Simulation summary

Cs2KZrOBr5 (space group I4mm) was studied in r²SCAN (remark: doubtful), where its hole mass (harmonic mean over directions) equals 1.377 m_e.
PbSnSrTe3 (space group Imm2, No. 44) was studied in r²SCAN+SOC, where its calculated band gap equals 0.69 eV.